First-principles data

Holes in KH4C2PO6 (P21) was studied in r²SCAN + SOC (remark: The holes are so heavy that they may hop rather than move in bands, which the calculation assumes), where its thermoelectric power (TEP) at 900 K with doping of 1e+18 per cubic centimetre equals 826 μV K⁻¹, its thermoelectric power (TEP) at 900 K with doping of 1e+19 per cubic centimetre equals 628 μV K⁻¹, its thermoelectric power (TEP) at 900 K with doping of 1e+20 per cubic centimetre equals 429 μV K⁻¹ and its thermoelectric power (TEP) at 900 K with doping of 1e+21 per cubic centimetre equals 228 μV K⁻¹.
Within r²SCAN + SOC, mobile holes (h⁺) in H-LaBO3 is found to have a thermoelectric power (TEP) at 900 K with doping of 1e+18 per cubic centimetre of 721 μV K⁻¹, a thermoelectric power (TEP) at 900 K with doping of 1e+19 per cubic centimetre of 523 μV K⁻¹, a thermoelectric power (TEP) at 900 K with doping of 1e+20 per cubic centimetre of 326 μV K⁻¹ and a thermoelectric power (TEP) at 900 K with doping of 1e+21 per cubic centimetre of 146 μV K⁻¹.
Electrons in Ba3MoO6 (P21/c) was studied in r²SCAN + SOC, where its thermoelectric power (TEP) at 900 K with doping of 1e+18 per cubic centimetre equals -723 μV K⁻¹, its thermoelectric power (TEP) at 900 K with doping of 1e+19 per cubic centimetre equals -525 μV K⁻¹, its thermoelectric power (TEP) at 900 K with doping of 1e+20 per cubic centimetre equals -328 μV K⁻¹ and its thermoelectric power (TEP) at 900 K with doping of 1e+21 per cubic centimetre equals -143 μV K⁻¹.
Negative charge carriers (e⁻) in chalcopyrite-type ZnGeP2 was studied in HSE06 + SOC, where its thermoelectric power (TEP) at 900 K with doping of 1e+18 per cubic centimetre equals -683 μV K⁻¹, its thermoelectric power (TEP) at 900 K with doping of 1e+19 per cubic centimetre equals -486 μV K⁻¹, its thermoelectric power (TEP) at 900 K with doping of 1e+20 per cubic centimetre equals -296 μV K⁻¹ and its thermoelectric power (TEP) at 900 K with doping of 1e+21 per cubic centimetre equals -144 μV K⁻¹.
Mobile holes (h⁺) in Na2CdSnS4 (I-4) was studied in HSE06 + SOC, where its thermoelectric power (TEP) at 900 K with doping of 1e+18 per cubic centimetre equals 704 μV K⁻¹, its thermoelectric power (TEP) at 900 K with doping of 1e+19 per cubic centimetre equals 506 μV K⁻¹, its thermoelectric power (TEP) at 900 K with doping of 1e+20 per cubic centimetre equals 314 μV K⁻¹ and its thermoelectric power (TEP) at 900 K with doping of 1e+21 per cubic centimetre equals 148 μV K⁻¹.
Negative charge carriers (e⁻) in MgZn2O3 (Immm) was studied in HSE06 + SOC, where its thermoelectric power (TEP) at 900 K with doping of 1e+18 per cubic centimetre equals -469 μV K⁻¹, its thermoelectric power (TEP) at 900 K with doping of 1e+19 per cubic centimetre equals -275 μV K⁻¹ and its thermoelectric power (TEP) at 900 K with doping of 1e+20 per cubic centimetre equals -108 μV K⁻¹.
Within r²SCAN + SOC, electrons in Cu2HgSiSe2S2 (Fmm2) (remark: The undoped crystal's own electrons and holes change the coefficient by 10 μV/K or more up to 10¹⁸ per cm³ at 600 K and up to 10¹⁹ at 900 K, and the second set's often at heavier doping and lower temperature too. Those values hang on the gap, and on giving electrons and holes the same relaxation time. r2SCAN usually makes a gap too narrow. HSE06 gives these bands a gap of 1.30 eV) is found to have a thermoelectric power (TEP) at 900 K with doping of 1e+18 per cubic centimetre of -245 μV K⁻¹, a thermoelectric power (TEP) at 900 K with doping of 1e+19 per cubic centimetre of -266 μV K⁻¹ and a thermoelectric power (TEP) at 900 K with doping of 1e+20 per cubic centimetre of -159 μV K⁻¹.
Within r²SCAN + SOC, negative charge carriers (e⁻) in Ba3(BO3)(PO4) (P63mc) is found to have a thermoelectric power (TEP) at 900 K with doping of 1e+18 per cubic centimetre of -589 μV K⁻¹, a thermoelectric power (TEP) at 900 K with doping of 1e+19 per cubic centimetre of -392 μV K⁻¹, a thermoelectric power (TEP) at 900 K with doping of 1e+20 per cubic centimetre of -201 μV K⁻¹ and a thermoelectric power (TEP) at 900 K with doping of 1e+21 per cubic centimetre of -56 μV K⁻¹.
Within r²SCAN + SOC, negative charge carriers (e⁻) in Zn2Si2SbAs3 (C2) is found to have a thermoelectric power (TEP) at 900 K with doping of 1e+18 per cubic centimetre of -568 μV K⁻¹, a thermoelectric power (TEP) at 900 K with doping of 1e+19 per cubic centimetre of -388 μV K⁻¹, a thermoelectric power (TEP) at 900 K with doping of 1e+20 per cubic centimetre of -236 μV K⁻¹ and a thermoelectric power (TEP) at 900 K with doping of 1e+21 per cubic centimetre of -120 μV K⁻¹.
Negative charge carriers (e⁻) in Zn7P10 (Fdd2) was studied in r²SCAN + SOC, where its thermoelectric power (TEP) at 900 K with doping of 1e+18 per cubic centimetre equals -663 μV K⁻¹, its thermoelectric power (TEP) at 900 K with doping of 1e+19 per cubic centimetre equals -465 μV K⁻¹, its thermoelectric power (TEP) at 900 K with doping of 1e+20 per cubic centimetre equals -272 μV K⁻¹ and its thermoelectric power (TEP) at 900 K with doping of 1e+21 per cubic centimetre equals -110 μV K⁻¹.
Within HSE06 + SOC, negative charge carriers (e⁻) in C5H5Cs (Pnma) is found to have a thermoelectric power (TEP) at 900 K with doping of 1e+18 per cubic centimetre of -734 μV K⁻¹, a thermoelectric power (TEP) at 900 K with doping of 1e+19 per cubic centimetre of -536 μV K⁻¹, a thermoelectric power (TEP) at 900 K with doping of 1e+20 per cubic centimetre of -339 μV K⁻¹ and a thermoelectric power (TEP) at 900 K with doping of 1e+21 per cubic centimetre of -152 μV K⁻¹.
Within r²SCAN + SOC, mobile holes (h⁺) in Ca5Ga2As6 (Pbam) (remark: The undoped crystal's own electrons and holes change the coefficient by 10 μV/K or more up to 10¹⁹ per cm³ at 600 K and up to 10²⁰ at 900 K, and the second set's often at heavier doping and lower temperature too. Those values, of which some even have their sign reversed, hang on the gap, and on giving electrons and holes the same relaxation time. r2SCAN usually makes a gap too narrow. HSE06 gives these bands a gap of 0.69 eV) is found to have a thermoelectric power (TEP) at 900 K with doping of 1e+18 per cubic centimetre of -35 μV K⁻¹, a thermoelectric power (TEP) at 900 K with doping of 1e+19 per cubic centimetre of 70 μV K⁻¹, a thermoelectric power (TEP) at 900 K with doping of 1e+20 per cubic centimetre of 224 μV K⁻¹ and a thermoelectric power (TEP) at 900 K with doping of 1e+21 per cubic centimetre of 48 μV K⁻¹.
Mobile holes (h⁺) in Cs2Ni3Se4 (Fmmm) was studied in r²SCAN + SOC (remark: The undoped crystal's own electrons and holes change the coefficient by 10 μV/K or more up to 10¹⁸ per cm³ at 600 K and up to 10¹⁹ at 900 K, and the second set's often at heavier doping and lower temperature too. Those values, of which some even have their sign reversed, hang on the gap, and on giving electrons and holes the same relaxation time. r2SCAN usually makes a gap too narrow. HSE06 gives these bands a gap of 1.93 eV), where its thermoelectric power (TEP) at 900 K with doping of 1e+18 per cubic centimetre equals -150 μV K⁻¹, its thermoelectric power (TEP) at 900 K with doping of 1e+19 per cubic centimetre equals 239 μV K⁻¹, its thermoelectric power (TEP) at 900 K with doping of 1e+20 per cubic centimetre equals 341 μV K⁻¹ and its thermoelectric power (TEP) at 900 K with doping of 1e+21 per cubic centimetre equals 147 μV K⁻¹.
Within r²SCAN + SOC, mobile holes (h⁺) in YPO4 (P21/c) (remark: The holes are so heavy that they may hop rather than move in bands, which the calculation assumes) is found to have a thermoelectric power (TEP) at 900 K with doping of 1e+18 per cubic centimetre of 819 μV K⁻¹, a thermoelectric power (TEP) at 900 K with doping of 1e+19 per cubic centimetre of 620 μV K⁻¹, a thermoelectric power (TEP) at 900 K with doping of 1e+20 per cubic centimetre of 422 μV K⁻¹ and a thermoelectric power (TEP) at 900 K with doping of 1e+21 per cubic centimetre of 223 μV K⁻¹.
Mobile holes (h⁺) in Ba3Al4O9 (P-1) was studied in HSE06 + SOC (remark: The holes are so heavy that they may hop rather than move in bands, which the calculation assumes), where its thermoelectric power (TEP) at 900 K with doping of 1e+18 per cubic centimetre equals 812 μV K⁻¹, its thermoelectric power (TEP) at 900 K with doping of 1e+19 per cubic centimetre equals 614 μV K⁻¹, its thermoelectric power (TEP) at 900 K with doping of 1e+20 per cubic centimetre equals 416 μV K⁻¹ and its thermoelectric power (TEP) at 900 K with doping of 1e+21 per cubic centimetre equals 220 μV K⁻¹.
Within r²SCAN + SOC, mobile holes (h⁺) in AgBO2 (C2/c) is found to have a thermoelectric power (TEP) at 900 K with doping of 1e+18 per cubic centimetre of 804 μV K⁻¹, a thermoelectric power (TEP) at 900 K with doping of 1e+19 per cubic centimetre of 606 μV K⁻¹, a thermoelectric power (TEP) at 900 K with doping of 1e+20 per cubic centimetre of 408 μV K⁻¹ and a thermoelectric power (TEP) at 900 K with doping of 1e+21 per cubic centimetre of 217 μV K⁻¹.